Computed values

the aqueous half-reaction [Cu(C6H5O3)(H2O)4]⁺ + e⁻ ⇌ [Cu(C6H5O3)(H2O)] + 3 H2O, ligand, in any protonation state: maltolate | PBE0-D3(BJ)/SMD//B3LYP-D4 with no outer waters and a literature proton hydration energy (remark: the same calculation in ωB97M-V/SMD missed its lab check; the method's mean absolute error on like measurements is 0.38 V) | standard reduction potential on the SHE scale: 0.11 V
zircon-type ZrSiO4, Cl_i defect, under the most favourable growth conditions for the dopant, Δμ_Cl = -1.2 eV relative to the elemental phase | r2SCAN with HSE06 band edges (remark: a lower state may be missing; not checked against measurements) | charge-state +2 formation energy (E_F at the VB maximum): 3.24 eV | charge-state +1 formation energy (E_F at the VB maximum): 4.61 eV | charge-state 0 formation energy (E_F at the VB maximum): 7.19 eV | charge-state -1 formation energy (E_F at the VB maximum): 9.76 eV | charge-state -2 formation energy (E_F at the VB maximum): 15.65 eV | formation energy for E_F in the middle of the band gap: 6.54 eV